First-principles data

- InGaZnO4 (space group P2/m), Al on Zn's site next to Li on Zn's site, Ga and Zn ordered in rows, charge +1, spin 1/2, about C1 symmetry, nucleus: Li with 4 O at 1.92 to 2.04 Å, part of the defect, 2.01 Å from the atom with the most spin: HSE06 isotropic ⁷Li hyperfine coupling a -3.15 MHz, axial ⁷Li hyperfine coupling b (A∥ = a + 2b) 2.63 MHz, quadrupole coupling eQVzz/h of ⁷Li -0.14 MHz, net spin on the atom (in its Voronoi cell) -0.004 electrons, net p spin on the atom (in its PAW sphere) -0.001 electrons
- beta-Ga2O3 (space group C2/m), Be on Ga's site next to Li on Ga's site, charge 0, spin 1/2, on the Ga site with 4 O at a mean 1.84 Å and the Ga site with 4 O at a mean 1.84 Å, about C1 symmetry, nucleus: Li with 4 O at 1.85 to 2.10 Å, part of the defect, 1.93 Å from the atom with the most spin: HSE06 isotropic ⁷Li hyperfine coupling a -2.85 MHz, axial ⁷Li hyperfine coupling b (A∥ = a + 2b) 2.42 MHz, quadrupole coupling eQVzz/h of ⁷Li 0.27 MHz, field-gradient asymmetry η 0.86, net spin on the atom (in its Voronoi cell) -0.003 electrons, net p spin on the atom (in its PAW sphere) -0.001 electrons
- Si, interstitial Li paired with substitutional Au (Li(i)–Au(Si)), charge 0, spin 1, about C3v symmetry, nucleus: Li with 9 Si at 2.47 to 2.76 Å and 1 Au at 2.48 Å, part of the defect, 2.48 Å from the atom with the most spin: DD-PBE0 on HSE06 geometries (remark: the ground state is unsure) isotropic ⁷Li hyperfine coupling a -0.97 MHz, axial ⁷Li hyperfine coupling b (A∥ = a + 2b) 0.14 MHz, quadrupole coupling eQVzz/h of ⁷Li 0.14 MHz, net spin on the atom (in its Voronoi cell) 0.032 electrons
- AlN, Al-site Zn paired with Al-site Li (Zn(Al)–Li(Al)), charge -1, spin 1, about Cs symmetry, nucleus: Li with 4 N at 1.92 to 2.23 Å, part of the defect, 2.23 Å from the atom with the most spin: HSE06 isotropic ⁷Li hyperfine coupling a -2.17 MHz, axial ⁷Li hyperfine coupling b (A∥ = a + 2b) -1.76 MHz, quadrupole coupling eQVzz/h of ⁷Li 0.37 MHz, field-gradient asymmetry η 0.45, net spin on the atom (in its Voronoi cell) 0.071 electrons, net p spin on the atom (in its PAW sphere) 0.008 electrons